When Co on Zr's site in ZrO2 (space group P42/nmc) is calculated with r2SCAN with HSE06 band edges (remark: less sure for a partly filled d or f shell; the host's gap may be too narrow; this method missed its lab check), the ε(−/0) − E_v is 1.59 eV, the E_c − ε(−/0) is 4.12 eV, the ε(2−/−) − E_v is 2.49 eV and the E_c − ε(2−/−) is 3.22 eV.
When the aqueous reaction Si(NH₂)₂F-NHSiH₃ + H₃PO₄ + H₃O⁺ (Si–N cleavage, silicon nitride cluster model) (reactants plus 3 explicit H2O, preformed etchant complex conc. 1 M, associative mechanism) is calculated with ωB97M-V/SMD//B3LYP-D4 (remark: this method missed its lab check; in ωB97M-V/SMD it lies below a neighboring minimum, so is no barrier from that side), the Gibbs free energy change at 25 °C from the separated reactants to transition state 1 (Si-O bond-forming step) is -8.7 kJ mol⁻¹.
We ran binary-encounter-Bethe (BEB) theory on G0W0 levels//ωB97X-D3(BJ) on gaseous MgO (name: magnesium monoxide) (remark: not checked against measurements; spin-contaminated) and found that its electron-impact ionisation rate coefficient for Maxwellian electrons at kT = 2 eV is 4.9e-16 m³/s, its electron-impact ionisation rate coefficient for Maxwellian electrons at kT = 3 eV is 2.7e-15 m³/s, its electron-impact ionisation rate coefficient for Maxwellian electrons at kT = 5 eV is 1.2e-14 m³/s and its electron-impact ionisation rate coefficient for Maxwellian electrons at kT = 10 eV is 4.6e-14 m³/s.
We ran G0W0@ωB97X-D3(BJ)//ωB97X-D3(BJ) on gaseous BMe2(OH2) (name: aquadimethylboron) (remark: not checked against measurements) and found that its negative of the energy of occupied level 7 relative to vacuum, counted from the highest, degenerate levels grouped is 14.2 eV, its negative of the energy of occupied level 8 relative to vacuum, counted from the highest, degenerate levels grouped is 15.3 eV, its negative of the energy of occupied level 9 relative to vacuum, counted from the highest, degenerate levels grouped is 15.7 eV, its negative of the energy of occupied level 10 relative to vacuum, counted from the highest, degenerate levels grouped is 17.7 eV, its negative of the energy of occupied level 11 relative to vacuum, counted from the highest, degenerate levels grouped is 20.6 eV and its negative of the energy of occupied level 12 relative to vacuum, counted from the highest, degenerate levels grouped is 21.8 eV.
When Se on the O site (Se_O) in rhombohedral yttrium oxyfluoride (space group R3̄m, No. 166) is calculated with DD-RSH-CAM (remark: an unsure finite-size correction; the host's gap may be too wide), the ε(2+/6+) − E_v is 2.89 eV and the E_c − ε(2+/6+) is 5.63 eV.
When free-standing WSi₂N₄ monolayer with In at the Si site is calculated with dielectric-dependent range-separated hybrid r2SCAN, the charge state with the lowest formation energy at midgap E_F is -1 e, the most positive stable charge state is 0.00 e and the lowest stable charge state is -2 e.
When Mn on Pb's site in rock-salt PbSe (space group Fm-3m) is calculated with r2SCAN+rVV10, the nearest-neighbor Mn-Se distance (charge state 0) is 2.69 Å and the off-centre displacement of the Mn atom at charge 0 is 0.03 Å.
We ran r2SCAN+rVV10 on a shorted capacitor of tetragonal (P4mm) KNbO3 (001) between Rh(001) electrodes (16 cation planes thick, ending in NbO2 below and KO above, fcc Rh strained to fit the film, abrupt single-domain model, polarized toward the top interface, planes counted from the interface that the polarization points away from) (remark: not checked against measurements) and found that its polar cation–anion offset (out of plane, cation plane no. 1) is 0.05 Å, its polar cation–anion offset (out of plane, cation plane no. 2) is 0.14 Å, its polar cation–anion offset (out of plane, cation plane no. 3) is 0.15 Å, its polar cation–anion offset (out of plane, cation plane no. 4) is 0.11 Å, its polar cation–anion offset (out of plane, cation plane no. 5) is 0.15 Å and its polar cation–anion offset (out of plane, cation plane no. 6) is 0.10 Å.
When an intermediate of the gas-phase ligand exchange Mo(CH2CHCH2)Cp(CO)2 + GeH4 → MoHCp(CO)2 + GeH3CH2CHCH2 (S = 0, its only reacting bonds being the original Mo–C and the newly formed Mo–H) is calculated with r2SCAN-D4//ωB97X-D3(BJ) (remark: not checked against measurements), the ΔH_298 with respect to the isolated reactants is 89.2 kJ mol⁻¹.
We ran HSE06 on interstitial Au (Auᵢ) in sapphire (alumina) (charge 0, spin 1/2, about C1 symmetry, nucleus: Al with 5 O at 1.77 to 1.99 Å, 2.41 Å from the atom with the most spin) (remark: this charge is never the stable one) and found that its ∫(ρ↑ − ρ↓) dV over the atom's Voronoi cell is 0.036 electrons, its s contribution to the site's PAW-sphere spin magnetisation is 0.007 electrons, its p-orbital spin population in the atom's PAW sphere is 0.008 electrons and its integrated d spin density inside the atomic PAW sphere is 0.003 electrons.
We ran rev-vdW-DF2 with HSE06 band edges on interstitial Cu (Cuᵢ) in ordered ZnSe₀.₂₅S₀.₇₅ (space group P4̄3m, No. 215) (ordered alloy, chemical potentials referenced to the elemental phases) (remark: a lower state may be missing; not checked against measurements) and found that its midgap formation energy is 1.47 eV and its ground-state defect charge for E_F − E_V = E_g/2 is 1 e.
We ran r2SCAN on an O atom (bonded to 3 Ga; 3.18 Å from the defect) at interstitial H (charge -1; as a hydroxyl; nearest metals Ga at 2.4 Å, In at 2.6 Å, Ga at 2.6 Å, Ga at 2.9 Å and In at 3.2 Å) in amorphous ternary oxide containing indium and gallium in a mole ratio of 1 to 5 (remark: not checked against measurements; a learned potential made the glass; metals trap two of the electrons, and in HSE06 such forms are almost never as stable as charge +1; includes a lasting rearrangement of the glass; without the cell's charged background, about 0.2 eV higher per unit of positive charge; with the core hole its sign may differ) and found that its initial-state oxygen 1s core-electron binding energy minus its mean value in the film without defects is 0.65 eV and its O 1s binding energy shift in the initial-state approximation, relative to the same atom without the defect is 0.03 eV.
We ran RPBE on r2SCAN+rVV10 geometries on Re adatom on a free-standing 1T-SnS₂ monolayer containing a single top-layer S vacancy (remark: not checked against measurements; a trap on the path costs more to leave; from below, a trap on the path costs more to leave) and found that its activation energy for passing through the sheet from above, starting from the landing site is 1.08 eV and its E_a for penetration of the sheet from below, from the landing site is 1.93 eV.
When a gain peak (mostly the Mo-N stretch of N bonded to Mo and Si) in the infrared difference spectrum (after less before, reacting groups only, field normal to the surface, 20 cm-1 line width) of the step N-MoF5* + N2H4 → N-MoF4(NHNH2)* + HF (earlier: MoF6 binds at N-H and loses F as HF; one surface proton had also moved) on β-Si3N4(0001) with 6.0 NH2 and 6.0 NH per nm² (1.5 nm² cell) is calculated with r2SCAN+rVV10 (remark: not checked against measurements; the product may have lower forms), the increase in I_IR per cell, reported as one line of the same peak amplitude is 130 km/mol.
When an O vacancy with added H near the interface of monoclinic HfO₂(001) on amorphous SiO₂ (m-HfO₂ side of interface 2, defect-interface separation 0.8 Å) is calculated with HSE06 (remark: one site in one model), the net magnetic moment (spin only) in charge state 0 is 1 Bohr magnetons, the closest-neighbor bond length of the H atom, to Hf, charge state 0 is 1.945 Å, the intrinsic atomic orbital (IAO) partial charge of H in charge state 0 is -0.32 e and the highest Hirshfeld atomic spin density, on Hf, q = 0 is 0.50 Bohr magnetons.
We ran detailed balance with unit sticking on optB88-vdW//rev-vdW-DF2 on Rh(100) with adsorbed BCl₃ (remark: the same calculation in rev-vdW-DF2 missed its lab check on binding energies) and found that its log10(k_d/s⁻¹) for desorption at 200 °C is 0.4, its log10(k_d/s⁻¹) for desorption at 300 °C is 3.1 and its log10(k_d/s⁻¹) for desorption at 400 °C is 5.0.
When a single Ti adatom on bare CoSi2(111), ending in a Si-Co-Si trilayer is calculated with r2SCAN+rVV10 (remark: this method missed its lab check on barriers), the activation energy for adatom hopping along the easiest direction is 1.730 eV.
When diffusive transport of silicon along the Rh(111)/TiN(111) coincidence interface (TiN terminated by N) (coincidence-site match of 16:13 surface cells, θ = 13.9°, TiN strain -0.4%, -0.4%) is calculated with PBEsol (remark: the same calculation in r2SCAN missed its lab check; an idealized interface), the segregation energy relative to the most stable site in bulk Rh (negative = favourable) is -0.19 eV.
When an isolated Ti adatom at the B-type step (triangular microfacet) on Hf(0001) is calculated with transition-state theory on PBEsol (remark: the same calculation in r2SCAN+rVV10 missed its lab check on barriers; functionals disagree on its spin; the prefactor is assumed, and may be tenfold off), the per-path rate constant for interlayer exchange down the step at 25 °C is 1.9e+09 s⁻¹, the per-path rate constant for interlayer exchange down the step at 100 °C is 7.8e+09 s⁻¹, the per-path rate constant for interlayer exchange down the step at 250 °C is 4e+10 s⁻¹ and the per-path rate constant for interlayer exchange down the step at 400 °C is 9.8e+10 s⁻¹.
When the reaction Hf(CpH)(NH2)Cl2* → Hf(CpH)(NH2)Cl* + Cl* on Hf/N-terminated HfN(100) is calculated with r2SCAN+rVV10//rev-vdW-DF2 (remark: the same calculation in rev-vdW-DF2 missed its lab check), the forward activation barrier from the adsorbed reactant is 0.30 eV.
We ran ωB97X-D3(BJ) on the product complex of the gas-phase ligand exchange Ta((CH3)3CN)(N(CH3)2)3 + AlH(CH3)2 → TaH((CH3)3CN)(N(CH3)2)2 + Al(N(CH3)2)(CH3)2 (multiplicity: singlet) and found that its entropy change from the isolated reactants at 298 K and 1 bar is -223.7 J/(mol K), its N–Al bond length (additional bond between the reactants) is 1.94 Å, its N–Al Mayer BO (additional inter-reactant bond) is 0.58 and its q_Hirshfeld (first reactant fragment) is 0.18 e.
We ran LAK on r2SCAN geometries on a Ga atom (neighbours O at 1.80, 1.88 and 1.90 Å; H at 1.73 Å; nearest metal In at 3.21 Å; 1.73 Å from the defect) at an O vacancy holding one H (charge +1; as H on metal; the missing O was bonded to 2 In and 1 Ga; nearest metals Ga at 1.9 Å, In at 2.1 Å, In at 2.2 Å, In at 3.4 Å and In at 3.6 Å) in amorphous In-Ga oxide (In:Ga = 2:1) (remark: such values missed their lab check; a learned potential made the glass) and found that its C_Q (e²qQ/h) of ⁷¹Ga is -22.6 MHz and its η (EFG) is 0.72.
When P_1 on Ru(101̄0) is calculated with PBEsol (remark: not checked against measurements), the adatom adsorption energy, E_ads = E(slab+atom) − E(slab) − E(atom) is -6.562 eV.
We ran LAK on H-for-O substitution in the amorphous HfO₂ layer of an Ru(0001)-electrode stack (in the a-HfO₂ dielectric, 9.0 Å from the terminating plane of the electrode at interface 1, first shell of 3 Hf, density per area 10.5×10¹³ cm⁻²) (remark: one site in one model; includes another atom's leaving its site; includes a wider rearrangement of the stack; a lone defect's would differ; not checked against measurements) and found that its defect formation energy at the electrode Fermi level, referenced to H₂ and O₂ molecules is 3.52 eV.
We ran LC-ωPBE-D3(BJ)/SMD//B3LYP-D4 on the aqueous cleavage of the Si-O bond of Si(OH)2-O in the ring Si(OH)2O(SiH2O)4 (a cluster model of SiO2) by HF2⁻ with NH4⁺ (reactants plus 3 explicit H2O, preformed etchant complex conc. 1 M, associative mechanism) (remark: this method missed its lab check) and found that its reactant-complex free energy at 25 °C, referenced to the free reactants is 7.2 kJ mol⁻¹, its Gibbs free energy change at 25 °C from the separated reactants to transition state 1 (Si-F bond-forming step) is 47.1 kJ mol⁻¹, its Gibbs energy change from the separated reactants to the first intermediate (adduct) at 25 °C is 27.3 kJ mol⁻¹, its second-intermediate free energy referenced to the free reactants (adduct, 25 °C) is 32.2 kJ mol⁻¹, its Gibbs free energy of TS3 (Si-O bond cleavage) relative to the separated reactants at 25 °C is 43.6 kJ mol⁻¹ and its relative Gibbs energy of the post-reaction complex (25 °C, separated reactants as zero) is 16.4 kJ mol⁻¹.
When a Br atom (bonded to Si of the surface; one of 2 alike) of reacted Br2 (split into 2 × Br (on Si)) on OH/H-terminated Si(100)-(2×1) (one of each per dimer, all OH on the same side of the dimer row) (coverage = 0.85/nm2) is calculated with PBEsol ΔSCF on r2SCAN+rVV10 geometries (remark: not checked against measurements; the surface is metastable, as it has a lower form; other products may be lower), the Br 3d5/2 binding energy minus that of Br bonded to Br in gaseous Br₂ is -3.54 eV.
We ran r2SCAN with semicore states on an O atom (bonded to 2 In and 1 Ga at 1.81 to 2.14 Å) in In-Ga-Zn oxide (amorphous, 2:3:1 metal atomic ratio) (quenched, defect-free, sample ID 3) (remark: such values missed their lab check; a learned potential made the glass) and found that its C_Q(¹⁷O) is 4.99 MHz.
When the gas-phase oxidative-addition pathway from Ru(C₆H₆) + CH₄ to RuH(C₆H₆)(CH₃) is calculated with transition-state theory with Eckart tunneling on PW6B95-D3(BJ)//ωB97X-D3(BJ) (ωB97X-V for some structures) (remark: the same calculation in ωB97M-V missed its lab check on rates; spin-contaminated; a lower saddle may exist; needs a change of spin, so may be far slower; a far lower saddle may exist; may be far slower at low pressure; a path in another spin may be far faster), the log10 of the high-pressure-limit rate constant (cm³ molecule⁻¹ s⁻¹) for the singlet pathway at 100 °C is -15.8, the log10 of the high-pressure-limit rate constant (cm³ molecule⁻¹ s⁻¹) for the singlet pathway at 200 °C is -15.1, the log10 of the high-pressure-limit rate constant (cm³ molecule⁻¹ s⁻¹) for the singlet pathway at 300 °C is -14.6 and the log10 of the high-pressure-limit rate constant (cm³ molecule⁻¹ s⁻¹) for the singlet pathway at 400 °C is -14.2.
When K on the Ga site (K_Ga) in ordered Ga₀.₁₂₅Al₀.₈₇₅N (space group Cm, No. 8) (chemically ordered alloy) is calculated with DD-RSH-CAM (remark: a further charge may be stable), the highest stable charge state is 2 e and the minimum stable charge state is -2 e.
We ran LAK on r2SCAN geometries on a Ga atom (bonded to 4 O at 1.82 to 1.88 Å) in In-Ga-Zn oxide (amorphous, 4:1:1 metal atomic ratio) (quenched, defect-free, sample ID 5) (remark: such values missed their lab check; a learned potential made the glass) and found that its C_Q (e²qQ/h) of ⁷¹Ga is 15.0 MHz.
When SiH₂Cl₂* ⟶ SiH₂Cl* + Cl* on a 19.1 nm⁻² Ir-precovered, Si-terminated IrSi(011) surface (b < a < c) (slab cell with a surface area of 1.57 nm²) is calculated with optB88-vdW//rev-vdW-DF2 (remark: not checked against measurements; the surface itself rearranges; it may split as it lands; an adsorbed state may be short-lived), the reaction energy with each species adsorbed separately is -1.42 eV.
We ran optB88-vdW//rev-vdW-DF2 on H₂O adsorbate on the Si-terminated (011) surface of PtSi (axis setting b < a < c) precovered with 15.8 Si atoms per nm² (slab cell with a surface area of 1.58 nm²) (remark: the same calculation in rev-vdW-DF2 missed its lab check on clean surfaces; the surface itself rearranges; the search may have missed a lower arrangement of the layer) and found that its E_ads (negative if bound) is -0.31 eV and its change in E_ads with respect to the pristine surface (positive = less strongly bound) is 0.19 eV.